Simulation summary

hexagonal KCdP [P-6m2] by M11 => theoretical band gap 4.9 eV
tetragonal Rb2Ca2SbBi [P4mm] by HSE06 hybrid DFT => theoretical band gap 1.8 eV
tetragonal Ca4AsSbO [I4mm], ε_biax = +1.6% in the (100) plane, all other strains zero by DFT-LDA => theoretical band gap 0.9 eV
orthorhombic Mg2Cd2HgTe5 [Imm2] by HISS => theoretical band gap 2.1 eV
TaSi [Immm] by HSE06 hybrid DFT => theoretical band gap 0.0 eV
aluminium arsenide, under 4.5 GPa pressure by SCAN => theoretical band gap 1.7 eV; vs expt.: AlAs (F-43m) at ambient pressure: band gap = 2.2 eV (298 K)
orthorhombic lead zirconium oxide [Imma] by r2SCAN+rVV10 => theoretical band gap 2.5 eV
tetragonal BaAu5Zn [I-4m2] by HSE06 hybrid DFT => theoretical band gap 0.0 eV
trigonal KLaSrF6 [P3] by HSE06 hybrid DFT => theoretical band gap 9.2 eV
monoclinic SnGe6C [Pm] by r2SCAN meta-GGA => theoretical band gap 0.0 eV
tetragonal Au3GaSb2 [I4/mmm], at the lattice parameters of Au3InSb2 by HSE06 hybrid DFT => theoretical band gap 0.0 eV
Z-phase TaCrN [P4/nmm], +1.5% (001) biaxial strain by optB88-vdW => theoretical band gap 0.0 eV
orthorhombic Hf2ZrN [Cmmm], uniaxial ε_[010] = +2.4%, ε⊥ = 0 by HSE06 hybrid DFT => theoretical band gap 0.0 eV
rhombohedral BaMgC2O6 [R-3], at the lattice parameters of SrMgC2O6 by DFT-LDA => theoretical band gap 3.9 eV
orthorhombic Sc2Ni2Si [Immm], -0.75% (001) biaxial strain by HSE06 hybrid DFT => theoretical band gap 0.0 eV
rhombohedral V4Pt [R-3m] by HSE06 hybrid DFT => theoretical band gap 0.0 eV